{"compound": "BiSbSeTe2", "space_group": "Cm", "method": "LDA", "remark": "doubtful: it includes the strain energy of another functional's geometry", "energy relative to the C2/m order with 56% unlike pairs [meV/atom]": 1.056}
{"compound": "ordered Mg0.375Zn0.625O", "space_group": "Pm", "system": "uniaxial [001] strain of +2%, laterally clamped", "method": "PBEsol", "hole mass (harmonic mean over directions) [m_e]": 0.774, "energy relative to the unstrained cell [meV/atom]": 2.529, "uniaxial stress, positive in tension [GPa]": 3.706}